DFT results

Within HSE06, rhombohedral Zn3GaRhO6 in R3m is found to have a theoretical smallest valence-to-conduction band separation at the same k-point of 2.33 eV and a theoretical band gap with SOC of 2.31 eV.
WMoTe3Se in P-6m2 was studied in r2SCAN+rVV10, where its electron band mass equals 0.68 m0.
rhombohedral Ag12TeO7 in R-3 was studied in r²SCAN, where its average atomic basin volume of silver from Bader analysis equals 17.3 Å^3, its average atomic basin volume of tellurium from Bader analysis equals 8.7 Å^3 and its average atomic basin volume of oxygen from Bader analysis equals 11.2 Å^3.
Within r2SCAN+rVV10, TlAgLaCl5 in C2/c is found to have an abs(CQ) for La of 32.6 MHz and a highest NQR transition frequency for La of 6.60 MHz.
orthorhombic KNaLi2(SO4)2 in P212121 was studied in HSE06, where its theoretical smallest valence-to-conduction band separation at the same k-point equals 7.36 eV and its theoretical band gap with SOC equals 7.34 eV.
triclinic InCrSn2Cl8 in P-1 was studied in HSE06, where its theoretical smallest valence-to-conduction band separation at the same k-point equals 2.74 eV and its theoretical band gap with SOC equals 2.67 eV.
orthorhombic La3ZnAl in Cmcm was studied in r²SCAN, where its resistivity–mean free path product along the worst axis equals 48.7 ×10⁻¹⁶ Ω m² and its spin polarization of the current equals 16 %.
rhombohedral Ba2Pt6AlAs in R-3m was studied in r²SCAN, where its distance between the nearest platinum and arsenic atoms equals 2.46 Å, its distance between the nearest platinum and aluminum atoms equals 2.52 Å and its distance between the nearest barium and platinum atoms equals 3.29 Å.
Within r2SCAN+rVV10, triclinic LiTc2Br8 in P1 is found to have an energy above hull (E_hull) of 20 meV atom⁻¹, a cohesive energy per atom of 3.19 eV per atom and a ρ of 4.77 g/cc.
Within r2SCAN+rVV10, C24H27NO6 in P1 is found to have a m*h,a of 1.4 m0.
cubic TiNi10B3 in Fm-3m was studied in r²SCAN, where its interband imaginary permittivity ε″ at 0.5 eV equals 83, its interband imaginary permittivity ε″ at 0.75 eV equals 78, its interband imaginary permittivity ε″ at 1 eV equals 45, its interband imaginary permittivity ε″ at 1.25 eV equals 29, its interband imaginary permittivity ε″ at 1.5 eV equals 32 and its interband imaginary permittivity ε″ at 2 eV equals 26.
monoclinic Li2AgCaF8 in C2/m was studied in HSE06, where its highest Ag on-site moment magnitude within atom-centered spheres equals 0.42 Bohr magnetons and its highest F on-site moment magnitude within atom-centered spheres equals 0.15 Bohr magnetons.